Computed values

Q: What does r2SCAN+rVV10 give for potassium tetrachlorochromate(II) [No. 64]?
A: The exchange splitting of the conduction band minimum is 1.40 eV.

Q: What does r2SCAN meta-GGA give for RbNiFeF6 [F-43m]?
A: The exchange splitting of the conduction band minimum is 1.35 eV.

Task: estimate the r2SCAN+rVV10 result for vanadium antimonate [No. 109].
Answer: exchange splitting of the conduction band minimum 0.25 eV

Q: What does r2SCAN+U give for sodium ferrite [No. 227]?
A: The exchange splitting of the conduction band minimum is 0.00 eV.